First-principles data

NiPtGe [Pnma], (101) surface, ISPIN = 1 by r2SCAN => γ_surf 1.43 J/m^2
ThPd2Al3 [P6/mmm], (11-20) surface by r²SCAN+rVV10 => γ_surf 1.89 J/m^2
NbIrPt [Imm2], (013) surface by r2SCAN => γ_surf 2.23 J/m^2
cristobalite-like GeSe2 [I-42d], (112) surface by r²SCAN+rVV10 => γ_surf 0.50 J/m^2
L12 Pt3Ga, (110) surface by r2SCAN => γ_surf 1.84 J/m^2
hafnium disilicide (HfSi2) [Fddd], (100) surface by r2SCAN => γ_surf 1.70 J/m^2
CsInZr2O6 [P-31m], (0001) surface by r²SCAN+rVV10 => γ_surf 0.30 J/m^2
NaNbO2 [P63/mmc], (0001) surface by r2SCAN => γ_surf 1.15 J/m^2
LaMg3 [Fm-3m], (110) surface by PBE => γ_surf 0.83 J/m^2
rock-salt indium monoselenide, (111) surface by r2SCAN => γ_surf 0.11 J/m^2
CaAl2Si2 [P-3m1], (0001) surface by r²SCAN+rVV10 => γ_surf 1.03 J/m^2
CaAu12Pb3Bi2 [P3m1], (10-11) surface by r2SCAN => γ_surf 0.68 J/m^2
La7Ni9 [Pm-3m], (110) surface, ISPIN = 1 by r2SCAN => γ_surf 0.69 J/m^2
SrAu [Pm-3m], (111) surface by PBE => γ_surf 0.53 J/m^2
LiLa2Ir [Fm-3m], (100) surface, alt. termination by PBE => γ_surf 0.74 J/m^2
LiReAl [P4/nmm], (001) surface by r²SCAN+rVV10 => γ_surf 0.46 J/m^2
LiCu [Pm-3m], (211) surface by r²SCAN+rVV10 => γ_surf 0.01 J/m^2
Ba2PtAg [Amm2], (001) surface by r2SCAN => γ_surf 0.33 J/m^2
Li3TcO5 [P1], (001) surface by r²SCAN+rVV10 => γ_surf 0.33 J/m^2
BaIr2Sn2 [P4/nmm], (101) surface by PBE => γ_surf 0.82 J/m^2
CsLiIr4Si4 [P4/mmm], (001) surface by PBE => γ_surf 0.26 J/m^2
BiSbBr6 [R3], (01-15) surface by optB86b-vdW => γ_surf 0.24 J/m^2
L10 PdCd, (102) surface by PBE => γ_surf 1.12 J/m^2
SrCuSb [P63/mmc], (10-10) surface by r²SCAN+rVV10 => γ_surf 0.90 J/m^2